Calculated properties

Rh(EtCp)(cod) adsorbed on Rh(111) precovered with 7.6 O per nm², 1.57 nm² cell, cod: 1,5-cyclooctadiene; rev-vdW-DF2 (remark: includes a transfer of charge that depends on the cell, and is probably overstated; the layer has a lower arrangement that the search missed; the search may have missed a lower arrangement of the layer); longest C-C bond length within the adsorbate 1.54 Å; longest Rh-C bond length within the adsorbate 2.25 Å
cyclo[CH(SiH)CHCHCHCH] adsorbed on Si/Ti-terminated C54-TiSi2(131) (axes a < b < c); rev-vdW-DF2 (remark: some starts fell apart, so it may be short-lived); longest C-C bond length within the adsorbate 1.49 Å